We ran harmonic transition-state theory on rev-vdW-DF2 on the dissociation of adsorbed WBr3 into adsorbed WBr2 and Br on W(110) (remark: this method missed its lab check on barriers; no saddle, as the path falls straight to the products; a reactant or product has no intact minimum; further bonds break past the saddle) and found that its lg(k<sub>rev</sub>/s⁻¹) at 300 °C, site-normalised, unit coverages is 1.8.
We ran harmonic transition-state theory on optB88-vdW//rev-vdW-DF2 on the reaction Al(CH3CH(CH3)O)(C2H5)2* → Al(CH3CH(CH3)O)(C2H5)* + C2H5* on Al-terminated Al3Ti(110) (remark: the same calculation in rev-vdW-DF2 missed its lab check on barriers; no saddle, as the path falls straight to the products; a reactant or product has no intact minimum) and found that its lg(k<sub>rev</sub>/s⁻¹) at 300 °C, site-normalised, unit coverages is 10.3.
When splitting of chemisorbed CHCHCHCH into adsorbed CHCHCHC and a hydrogen adatom on Si-terminated C54-type TiSi<sub>2</sub>(111) is calculated with harmonic transition-state theory on rev-vdW-DF2 (remark: this method missed its lab check on barriers; the surface itself rearranges), the lg(k<sub>rev</sub>/s⁻¹) at 300 °C, site-normalised, unit coverages is 6.3.
We ran harmonic transition-state theory on optB88-vdW//rev-vdW-DF2 on silicon-assisted abstraction MoO<sub>2</sub>Cl<sub>2</sub>* + Si* → MoO<sub>2</sub>Cl* + SiCl* on Mo(110) precovered with 16.9 Si per nm² (surface cell area 1.12 nm²) (remark: the same calculation in rev-vdW-DF2 missed its lab check on clean surfaces' barriers; the surface itself rearranges) and found that its lg(k<sub>rev</sub>/s⁻¹) at 300 °C, site-normalised, unit coverages is -1.8.
We ran harmonic transition-state theory on r2SCAN+rVV10//rev-vdW-DF2 on the reaction Al(CH3)3* + CuI* → Al(CH3)3I* + Cu* on Al-terminated θ-CuAl2(001) (remark: the same calculation in rev-vdW-DF2 missed its lab check on barriers; the surface itself rearranges; only an estimate, as no saddle converged; further bonds break past the saddle) and found that its lg(k<sub>rev</sub>/s⁻¹) at 300 °C, site-normalised, unit coverages is 8.4.
When loss of one H atom from adsorbed SiH<sub>2</sub>N(CH<sub>3</sub>)<sub>2</sub> to the surface, forming SiHN(CH<sub>3</sub>)<sub>2</sub>* and H*, on Si-terminated WSi<sub>2</sub>(112) in the tetragonal phase is calculated with harmonic transition-state theory on r2SCAN+rVV10//rev-vdW-DF2 (remark: the same calculation in rev-vdW-DF2 missed its lab check on barriers; the surface itself rearranges), the lg(k<sub>rev</sub>/s⁻¹) at 300 °C, site-normalised, unit coverages is 6.8.
When the dissociation of adsorbed SiFI2 into adsorbed SiI2 and F on the Ni/Si-terminated NiSi(111) surface is calculated with harmonic transition-state theory on r2SCAN+rVV10//rev-vdW-DF2 (remark: the same calculation in rev-vdW-DF2 missed its lab check on barriers; the surface itself rearranges; a bond is so stretched that an adsorbate may be little more than its pieces; no saddle was found on the path), the lg(k<sub>rev</sub>/s⁻¹) at 300 °C, site-normalised, unit coverages is 0.8.
We ran harmonic transition-state theory on RPBE//rev-vdW-DF2 on the reaction Ru(dmpd)2* → Ru(dmpd)* + dmpd* on Ru(10-11) (dmpd: 2,4-dimethylpentadienyl) (remark: the path may rise further; only an estimate, as no saddle converged) and found that its lg(k<sub>rev</sub>/s⁻¹) at 300 °C, site-normalised, unit coverages is -23.5 and its log10 of the probability of reaction per surface impingement from the gas at 300 °C is -20.6.